DFT results

crystal  symmetry  method  remark  energy of formation [eV/atom]
BaAl4GeSi2  P4/mmm  HSE06  -  -0.10
SnTi2  P63/mmc, hexagonal  PBEsol  -  -0.41
SnAuAgLi2S4  I222, orthorhombic  PET-OMAD-S+D3(BJ) (machine-learned potential)  doubtful: it relaxed to a cell whose proportions differ from the given one's by over 8%  -0.50
B2CSe  I-42d, tetragonal  LDA  -  0.04
GaCo2LiSe4  I-42m, tetragonal  WC  doubtful: it includes the strain energy of another functional's geometry  -0.34
half-Heusler SnCoTa  -  PBEsol  -  -0.34
TlNaFr2F6  Fm-3m, cubic  PET-MAD-S 1.6 (machine-learned potential)  -  -2.75
Al5Hf  Cmmm, orthorhombic  vdW-DF-cx  -  -0.21
BaSrCaFeO6  F-43m  mBEEF  -  -2.36
Ta2BaP2  I4/mmm, tetragonal  SOGGA11  -  -0.91
HfLaAs2  R-3m, rhombohedral  PBEsol  -  -1.29
SnHg3ZnS5  R3m  PBEsol  -  -0.28
ScGeSe3  R-3, rhombohedral  LDA  -  -0.99
Li2KCsTe2  P4mm, tetragonal  PBEsol  -  -1.07
Al2KF7  Cmmm, orthorhombic  r2SCAN  -  -3.59
Al2In3NAs4  Imm2, orthorhombic  SevenNet-l3i5 (machine-learned potential)  -  -0.31
Al3GaP3As  R3m, rhombohedral  r2SCAN  -  -0.66
Ag2NaTa3O9  P-3m1  r²SCAN+D3(BJ)-ATM  -  -2.45
NbHf2As  P4/mmm, tetragonal  PET-OMat-S (machine-learned potential)  -  -0.45
Pt3S4Te2  C2/m, monoclinic  r²SCAN+D3(BJ)  -  -0.44
Si5C  Imm2  HSE06  -  0.14
Zr4S2Te5Se  P1, triclinic  r²SCAN+D3(BJ)  -  -1.32
GaBiTe3  Cmc21, orthorhombic  optB88-vdW  -  -0.24
ordered Sc0.5Ga0.5N  Pmc21, orthorhombic  r2SCAN  doubtful: it includes the strain energy of another functional's geometry  -1.24
Ti3TaC2N2  I4/mmm, tetragonal  PBEsol  -  -1.38
AcLuTe3  Cmcm  r²SCAN+D3(BJ)-ATM  -  -1.77
NbCaB4  P6/mmm, hexagonal  PBEsol  -  -0.60
Fr2NaGaCl6  Fm-3m  r2SCAN  -  -1.89
TlRb2CsCl6  R3, rhombohedral  LDA  -  -1.65
NbNiSi2  P4/nmm  r2SCAN  -  -0.59
BiSc4Te4  C2/m, monoclinic  PET-MAD-S 1.6 (machine-learned potential)  -  -1.32
AlAg2Sr2  Immm, orthorhombic  HSE06  -  -0.27